the LaBr2Cl(100) surface [P21/m, No. 11] was studied in r2SCAN+rVV10, where its specific surface energy equals 0.24 J m-2.
Within r2SCAN+rVV10, the SnAg2BaS4(101) surface [I222, No. 23] is found to have a specific surface energy of 0.56 J m-2.
the Cs3InO6(0001) surface [R32, No. 155] (alternate slab termination) was studied in r2SCAN meta-GGA (remark: may be polar), where its specific surface energy equals 0.35 J m-2.
The (110) surface of LaAl2As3 [Cmc21] was studied in r2SCAN meta-GGA, where its specific surface energy equals 0.65 J m-2.
Within r2SCAN+rVV10, the OsCsO4(001) surface [Pbcn, No. 60] (remark: perhaps lowered by a distortion) is found to have a specific surface energy of 0.15 J m-2.
Within r2SCAN+rVV10, the ordered Mg0.2Hg0.8S(100) surface [I-4m2, No. 119] is found to have a specific surface energy of 0.44 J m-2.
the Sn6As4OS(310) surface [Pm, No. 6] was studied in r2SCAN meta-GGA, where its specific surface energy equals 0.37 J m-2.
Within r2SCAN meta-GGA, the Pt3Pd4Ni2(105) surface [I4/mmm, No. 139] is found to have a specific surface energy of 1.86 J m-2.
Within r2SCAN meta-GGA, the (100) surface of AcRuGe3 [Pm-3n] (another cut) is found to have a specific surface energy of 1.01 J m-2.
Within r2SCAN+rVV10, the (0001) surface of Na2NiPt2Si3 [P3m1] (no spin) is found to have a specific surface energy of 0.27 J m-2.
Within r2SCAN meta-GGA, the trititanium tetranitride(101) surface [C2/m, No. 12] is found to have a specific surface energy of 1.16 J m-2.
Within r2SCAN meta-GGA, the WTa2Rb2TeO12(10-3) surface [C2/m, No. 12] (remark: may be polar) is found to have a specific surface energy of 1.12 J m-2.
Within r2SCAN+rVV10, the ordered OsGa0.5Al1.5(100) surface [C2, No. 5] is found to have a specific surface energy of 2.49 J m-2.
the InCsO2(10-14) surface [R-3m, No. 166] was studied in r2SCAN meta-GGA, where its specific surface energy equals 0.22 J m-2.
Within r2SCAN meta-GGA, the (11-23) surface of Ag2MgSn3Se2S6 [R-3m] is found to have a specific surface energy of 0.46 J m-2.
Within r2SCAN meta-GGA, the PtPb15S32(001) surface [I4, No. 79] is found to have a specific surface energy of 0.32 J m-2.
the ZnBeGe2As4(110) surface [I-4, No. 82] was studied in r2SCAN meta-GGA, where its specific surface energy equals 0.80 J m-2.
Within r2SCAN meta-GGA, the Li7CoO16(010) surface [C2/m, No. 12] is found to have a specific surface energy of 0.56 J m-2.
Within r2SCAN meta-GGA, the Ga5Li6N7(10-11) surface [R3m, No. 160] (remark: may be polar) is found to have a specific surface energy of 1.29 J m-2.
Within r2SCAN meta-GGA, the lanthanum tantalum oxynitride(100) surface [Pna21, No. 33] is found to have a specific surface energy of 1.51 J m-2.
the Ru2NbSc(211) surface [F-43m, No. 216] was studied in r2SCAN meta-GGA, where its specific surface energy equals 1.58 J m-2.
Within DFT (PBEsol), the (10-10) surface of Sc2InN [P63/mmc] is found to have a specific surface energy of 1.30 J m-2.
Within r2SCAN meta-GGA, the Pt3NiSi4(210) surface [P21/m, No. 11] (without spin polarization) is found to have a specific surface energy of 1.42 J m-2.
the SnScAgSe4(121) surface [Imma, No. 74] was studied in r2SCAN meta-GGA, where its specific surface energy equals 0.40 J m-2.
The (221) surface of YThSi2 [C2/c] was studied in r2SCAN meta-GGA, where its specific surface energy equals 1.12 J m-2.
Within r2SCAN meta-GGA, the WHf3C4(10-17) surface [R-3m, No. 166] (remark: perhaps lowered by a distortion) is found to have a specific surface energy of 2.69 J m-2.
the MoTi3N4(100) surface [Pm-3m, No. 221] was studied in r2SCAN meta-GGA, where its specific surface energy equals 1.34 J m-2.
Within r2SCAN+U+rVV10, the (100) surface of CuNiO2 [C2/m] is found to have a specific surface energy of 1.04 J m-2.
Within r2SCAN meta-GGA, the ordered TiCuGe0.5Si0.5(001) surface [I4mm, No. 107] is found to have a specific surface energy of 1.69 J m-2.
The (01-12) surface of Pt2B [R3m] was studied in r2SCAN meta-GGA, where its specific surface energy equals 1.18 J m-2.
The (110) surface of chalcopyrite ZnSiP2 [I-42d] was studied in r2SCAN+rVV10, where its specific surface energy equals 1.12 J m-2.
Within r2SCAN meta-GGA, the Mo3As(100) surface [Pm-3n, No. 223] is found to have a specific surface energy of 1.83 J m-2.